Computed values

When an extra Sb atom in phosphosilicate glass with one P to eight Si (q = +2, average of the lowest-energy sites of the cells) is calculated with r2SCAN (remark: this method missed its lab check; the glass is a bond-switching model), the distance from Sb to its nearest atom is 2.04 Å.